DFT results

Ta7Cr (R-3m) was studied in SevenNet-l3i5 (machine-learned potential) (remark: without LO-TO splitting), where its highest zone-center phonon equals 203 cm-1.

Within PET-OMat-S (machine-learned potential), Zr2Pb (I4/mcm) (remark: without LO-TO splitting) is found to have a highest zone-center phonon of 218 cm-1.

Sc4Ga3Ge (Pmm2) was studied in MACE-MPA-0 (machine-learned potential) (remark: without LO-TO splitting), where its highest zone-center phonon equals 226 cm-1.

Within rVV10, carbon tetrafluoride (CF4) (C2/c) (at 2 GPa) (remark: without LO-TO splitting) is found to have a highest zone-center phonon of 1219 cm-1.